DFT results

With PBE, we obtain for a film with its surfaces parallel to the (100) planes of zirconium trialuminide (thickness ≈ 8 Å, Ag substituted for the outermost Al) a mean nearest-neighbour (NN) spacing of 2.812 Å, a z_max − z_min of the atomic positions of 6.420 Å and a first-neighbor distance from a substitutional site to the film's host atoms of 2.846 Å.
Calculations on MgZn2O3 (space group P3m1, #156) with PBEsol yield a unit-cell parameter a of 3.252 Å and a unit cell dimension c of 15.47 Å.
With PBEsol, we obtain for a neutral germanium-on-silicon antisite (site 2 of 2) in SnSiGe2 (space group R3m, #160) (32-atom host supercell) an average outward movement of the atoms coordinating the defect site of 0.038 Å and a greatest distance moved by any host atom of 0.038 Å.
Calculations on the (10-11) facet of Y2TeO6 (space group R-3, #148) (film 9.8 angstroms in thickness) with HSE06@PBE yield a CBM depth below vacuum of 2.60 eV.